Computed values

the reaction Ti(N(CH3)2)2(CH3)Cl* → Ti(N(CH3)2)2Cl* + CH3* on Al-terminated γ-TiAl(110)
functional: RPBE//rev-vdW-DF2
activation barrier from the adsorbed reactant: 0.43 eV

bond scission of adsorbed NH2N that gives NH2* and N* on ruthenium (10-15)
functional: RPBE//rev-vdW-DF2
activation barrier from the adsorbed reactant: 0.23 eV

surface reaction CH3CH2CH2CH3_ads → CH3CH2CH2CH2_ads + H_ads on tetragonal MoSi2(110) terminated by both Mo and Si atoms
functional: RPBE//rev-vdW-DF2
remark: the reactant is unbound in this method, so this means little
activation barrier from the adsorbed reactant: 1.10 eV

RhI3* → RhI2* + I* on Al/Rh-terminated RhAl(110)
functional: optB88-vdW//rev-vdW-DF2
remark: the same calculation in rev-vdW-DF2 missed its lab check
activation barrier from the adsorbed reactant: 0.06 eV
energy of the transition state relative to the gas-phase reactant: -5.99 eV

bond scission of adsorbed CH2CH2OH that gives CH2CHOH* and H* on cobalt (0001)
functional: optB88-vdW//rev-vdW-DF2
remark: the same calculation in rev-vdW-DF2 missed its lab check
activation barrier from the adsorbed reactant: 0.49 eV

CH3NH(ads) → CH2NH(ads) + H(ads) on Si-terminated Mo3Si(110)
functional: r²SCAN+rVV10//rev-vdW-DF2
remark: the same calculation in rev-vdW-DF2 missed its lab check
activation barrier from the adsorbed reactant: 1.12 eV

scission of SiCl3CH3* into SiCl2CH3* and Cl* on Si-terminated MnP-type RhSi(011) (cell axes ordered b < a < c)
functional: RPBE//rev-vdW-DF2
remark: the reactant is unbound in this method, so this means little
activation barrier from the adsorbed reactant: 1.22 eV

CH2CC* dissociation to CH2* and C2* on the silicon-terminated (021) surface of C49-phase TiSi2 (a < c < b setting)
functional: RPBE//rev-vdW-DF2
activation barrier from the adsorbed reactant: 1.33 eV

CH3C(CH3)C(CH3)CH3(ads) → CH3C(CH2)C(CH3)CH3(ads) + H(ads) on Al-terminated RuAl(100)
functional: RPBE//rev-vdW-DF2
remark: the reactant is unbound in this method, so this means little
activation barrier from the adsorbed reactant: 0.98 eV

step c-[C(CH2CH3)(SiI3)CHCHCHCH](ad) → c-[C(CH2CH3)(SiI2)CHCHCHCH](ad) + I(ad) on the Si-terminated (011) facet of IrSi (b < a < c)
functional: optB88-vdW//rev-vdW-DF2
remark: the same calculation in rev-vdW-DF2 missed its lab check
activation barrier from the adsorbed reactant: 0.98 eV
energy of the transition state relative to the gas-phase reactant: -0.89 eV

bond scission of adsorbed OBO that gives BO* and O* on rhodium (211)
functional: RPBE//rev-vdW-DF2
remark: the barrier may be too low, as DFT didn't follow the whole path
activation barrier from the adsorbed reactant: 1.58 eV

Al(CH3)Cl2(ads) → Al(CH3)Cl(ads) + Cl(ads) on Al-terminated Al3Ta(110)
functional: rev-vdW-DF2
remark: this method missed its lab check
activation barrier from the adsorbed reactant: 0.51 eV
energy of the transition state relative to the gas-phase reactant: -1.50 eV

CNH2* → CNH* + H* on Al/Ir-terminated IrAl(110)
functional: rev-vdW-DF2
remark: this method missed its lab check
activation barrier from the adsorbed reactant: 1.29 eV

CH2CHCH(ads) → CHCHCH(ads) + H(ads) on Si-terminated CoSi2(111)
functional: optB88-vdW//rev-vdW-DF2
remark: the same calculation in rev-vdW-DF2 missed its lab check
activation barrier from the adsorbed reactant: 0.60 eV

AlCl2(ads) → AlCl(ads) + Cl(ads) on Al-terminated Al3Ti(110)
functional: r²SCAN+rVV10//rev-vdW-DF2
remark: the same calculation in rev-vdW-DF2 missed its lab check
activation barrier from the adsorbed reactant: 0.40 eV

Nb(CH3)(ads) → Nb(CH2)(ads) + H(ads) on Si-terminated NbSi2(10-12)
functional: r²SCAN+rVV10//rev-vdW-DF2
remark: the same calculation in rev-vdW-DF2 missed its lab check; the barrier may be too low, as DFT didn't follow the whole path
activation barrier from the adsorbed reactant: 1.24 eV